First-principles data

DFT (r2SCAN) run on Ca₂PF (Pmmn), (010) facet, 6.4 Å thick layer finished: nearest-neighbor distance averaged over all atoms = 2.554 Å, distance between the top and bottom atomic planes of the slab = 4.545 Å, shortest interatomic distance = 2.275 Å
DFT (r2SCAN) run on Ca₂Pd₂Bi (P4/mbm), (100) facet, 3.9 Å thick layer finished: nearest-neighbor distance averaged over all atoms = 2.757 Å, distance between the top and bottom atomic planes of the slab = 2.412 Å, shortest interatomic distance = 2.702 Å
DFT (r2SCAN) run on Ti₃TaRu₄ (P4/mmm), (110) facet, 10.9 Å thick layer finished: nearest-neighbor distance averaged over all atoms = 2.594 Å, distance between the top and bottom atomic planes of the slab = 8.949 Å, shortest interatomic distance = 2.463 Å
hybrid DFT (HSE06) run on PdTl2Br2Cl4 (I4/mmm), (101) surface, 11.3 Å film finished: nearest-neighbor distance averaged over all atoms = 2.574 Å, distance between the top and bottom atomic planes of the slab = 8.950 Å, shortest interatomic distance = 2.307 Å
DFT (r2SCAN) run on YPdBi₂ (P4/nmm), (101) facet, 8.2 Å thick layer finished: nearest-neighbor distance averaged over all atoms = 2.875 Å, distance between the top and bottom atomic planes of the slab = 8.074 Å, shortest interatomic distance = 2.708 Å
r²SCAN+D3(BJ) run on MoReS₄ (C2/m), two-dimensional structure, 2-layer stack finished: nearest-neighbor distance averaged over all atoms = 2.352 Å, thickness d from the bottommost to the topmost atom = 9.516 Å, average layer-to-layer distance = 6.085 Å
DFT (r2SCAN) run on HfAuAg (P4/mmm), (110) facet, 7.5 Å thick layer finished: nearest-neighbor distance averaged over all atoms = 2.879 Å, distance between the top and bottom atomic planes of the slab = 5.050 Å, shortest interatomic distance = 2.851 Å
DFT (r2SCAN) run on Hf₃WC₄ (C2/m), (010) facet, 6.4 Å thick layer finished: nearest-neighbor distance averaged over all atoms = 2.104 Å, distance between the top and bottom atomic planes of the slab = 4.766 Å, shortest interatomic distance = 2.019 Å
DFT (r2SCAN) run on Sr₂PtAl (R3m), (11-20) facet, 10.8 Å thick layer finished: nearest-neighbor distance averaged over all atoms = 2.788 Å, distance between the top and bottom atomic planes of the slab = 8.805 Å, shortest interatomic distance = 2.400 Å
DFT-PBEsol run on Ti6Co5Cu (Immm), (001) surface, 12.5 Å film finished: nearest-neighbor distance averaged over all atoms = 2.459 Å, distance between the top and bottom atomic planes of the slab = 10.63 Å, shortest interatomic distance = 2.353 Å
hybrid DFT (HSE06) run on MgGa₂Te₄ (I-42m), (101) facet, 16.1 Å thick layer finished: nearest-neighbor distance averaged over all atoms = 2.618 Å, distance between the top and bottom atomic planes of the slab = 15.14 Å, shortest interatomic distance = 2.493 Å
DFT-PBEsol run on LaIr₄Ge₆, (001) slab, ~9 Å thick, indexed on the ordered crystal's axes, outermost Ge replaced by Si finished: nearest-neighbor distance averaged over all atoms = 2.481 Å, thickness d from the bottommost to the topmost atom = 8.040 Å, substituent–host nearest-neighbor distance in the film = 2.419 Å
hybrid DFT (HSE06) run on Cu₂SiS₃ (Cmc2₁), (110) facet, 5.4 Å thick layer finished: nearest-neighbor distance averaged over all atoms = 2.136 Å, distance between the top and bottom atomic planes of the slab = 4.094 Å, shortest interatomic distance = 2.051 Å
DFT (r2SCAN) run on CaAuInGa (Cmc2₁), (010) facet, 15.8 Å thick layer finished: nearest-neighbor distance averaged over all atoms = 2.827 Å, distance between the top and bottom atomic planes of the slab = 13.99 Å, shortest interatomic distance = 2.681 Å
DFT (r2SCAN) run on CrB-type SrGe, (001) facet, 6.2 Å thick layer finished: nearest-neighbor distance averaged over all atoms = 2.901 Å, distance between the top and bottom atomic planes of the slab = 4.470 Å, shortest interatomic distance = 2.513 Å
DFT (r2SCAN) run on Ni₂AlP (P2₁/c), (001) facet, 7.8 Å thick layer finished: nearest-neighbor distance averaged over all atoms = 2.231 Å, distance between the top and bottom atomic planes of the slab = 7.148 Å, shortest interatomic distance = 2.157 Å